DFT results

With transition-state theory on r²SCAN+rVV10, we obtain for the reaction Ru(EtCp)2 → C14H17Ru* + H* (by C-H scission; Ru(EtCp)2 = bis(ethylcyclopentadienyl)ruthenium) at a full inhibitor layer of hexafluoroacetylacetone (enol) (bound by Hhfac → C5HO2F6* + ½ H2; 2.5 per nm²), less one molecule per cell, on bare Ru(0001) (1.57 nm² cell, gas at 10 Pa) (remark: not checked against measurements; with estimated vibrations) a log10 of the reverse rate constant in s⁻¹ (250 °C) of 9.4 and a log10 of the reaction probability per collision (250 °C) of 0.0.
With transition-state theory on rev-vdW-DF2//r²SCAN+rVV10, we obtain for the reaction [C6H5N]H* + Mo(NtBu)2(NMe2)2 → [C6H5N]Mo(NtBu)2(NMe2)* + HNMe2 (Mo(NtBu)2(NMe2)2 = bis(tert-butylimido)bis(dimethylamido)molybdenum) at a full inhibitor layer of aniline (bound by aniline + OH* → C6H6N* + H2O; 4.5 per nm²), less one molecule per cell, on amorphous Al2O3 film surface with an areal OH density of 7.2/nm² (1.11 nm² surface unit cell, gas-phase pressure of 10 Pa) (remark: not checked against measurements; one patch of a glass that a learned potential made; the slab has a lower form; with estimated vibrations) a log10 of the reverse rate constant in s⁻¹ (250 °C) of 9.1 and a log10 of the reaction probability per collision (250 °C) of -31.0.
Calculations on the reaction AlCl3 → AlCl2* + Cl* at a full inhibitor layer of (dimethylamino)trimethylsilane (bound by SiMe3(NMe2) → SiC5H14N* + ½ H2; 2.0 per nm²) on clean W(110) (1.48 nm² surface unit cell, gas-phase pressure of 10 Pa) with transition-state theory on rev-vdW-DF2//r²SCAN+rVV10 (remark: not checked against measurements; from a constrained structure, not a true saddle; other bonds change too; the inhibitors move aside, over an unknown barrier; the top may be a constrained point on the way into the layer; with estimated vibrations) yield a log10 of the reverse rate constant in s⁻¹ (250 °C) of -1.9.
Calculations on the reaction WF6 → WF5* + F* at a full inhibitor layer of acetylacetone (enol) (bound by Hacac → C5H7O2* + ½ H2; 3.4 per nm²) on clean TiN(100) (1.78 nm² surface unit cell, gas-phase pressure of 10 Pa) with transition-state theory on optB88-vdW//r²SCAN+rVV10 (remark: not checked against measurements; a product has no bond to the surface, and might desorb; each molecule is taken to wait as the bound ion; its electronic state is in doubt; with estimated vibrations) yield a log10 of the reverse rate constant in s⁻¹ (400 °C) of -0.6.
Calculations on the reaction Ru(C6H6)(chd) → C12H13Ru* + H* (by C-H scission; Ru(C6H6)(chd) = (benzene)(1,3-cyclohexadiene)ruthenium) on bare Mo(110) (1.12 nm² cell, gas at 10 Pa) with transition-state theory on rev-vdW-DF2//r²SCAN+rVV10 (remark: this method missed its lab check on sticking probabilities) yield a log10 of the reverse rate constant in s⁻¹ (250 °C) of -1.3 and a log10 of the reaction probability per collision (250 °C) of 0.0.
Calculations on the reaction O-H* + HfCp(NMe2)3 → O-Hf(C5H5)(NMe2)2* + HNMe2 (HfCp(NMe2)3 = (cyclopentadienyl)tris(dimethylamido)hafnium) at a full inhibitor layer of 1,3-dimethylimidazol-2-ylidene (bound by IMe + H* → C5H9N2*; 0.7 per nm²) on amorphous SiO2 film surface with an areal OH density of 4.1/nm² (1.45 nm² surface unit cell, gas-phase pressure of 10 Pa) with transition-state theory on ωB97M-V//r²SCAN+rVV10 (remark: not checked against measurements; an unconfirmed saddle; one patch of a glass that a learned potential made; the slab has a lower form; with estimated vibrations) yield a log10 of the reverse rate constant in s⁻¹ (250 °C) of 3.6 and a log10 of the reaction probability per collision (250 °C) of 0.0.
Calculations on the reaction O-H* + Hf(NEtMe)4 → O-Hf(NEtMe)3* + HNEtMe (Hf(NEtMe)4 = tetrakis(ethylmethylamido)hafnium) at a full inhibitor layer of (dimethylamino)trimethylsilane (bound by SiMe3(NMe2) + H* → SiC3H9* + C2H7N; 2.5 per nm²), less one molecule per cell, on amorphous HfO2 film surface with an areal OH density of 6.7/nm² (1.19 nm² surface unit cell, gas-phase pressure of 10 Pa) with transition-state theory on HSE06-D3(BJ)//r²SCAN+rVV10 (remark: not checked against measurements; one patch of a glass that a learned potential made; the top may be a constrained point on the way into the layer; with estimated vibrations) yield a log10 of the reverse rate constant in s⁻¹ (250 °C) of 3.6 and a log10 of the reaction probability per collision (250 °C) of -6.0.
With transition-state theory on HSE06-D3(BJ)//r²SCAN+rVV10, we obtain for the reaction O-H* + HfCp(NMe2)3 → O-Hf(C5H5)(NMe2)2* + HNMe2 (HfCp(NMe2)3 = (cyclopentadienyl)tris(dimethylamido)hafnium) on hydroxylated (-111) surface of monoclinic ZrO2, with 4.5 bridging OH groups per nm² (1.33 nm² surface unit cell, gas-phase pressure of 10 Pa) (remark: r2SCAN+rVV10 missed its lab check on sticking probabilities; a lower, reacted state exists) a log10 of the reverse rate constant in s⁻¹ (250 °C) of -13.9 and a log10 of the reaction probability per collision (250 °C) of 0.0.